Calculated properties

WC predicts that Cs8S2TeSe (#12) (remark: doubtful: it includes the strain energy of another functional's geometry) has a ΔE_mix vs. R-3m Cs4SSe and R-3m Cs4STe of 1.584 meV/atom.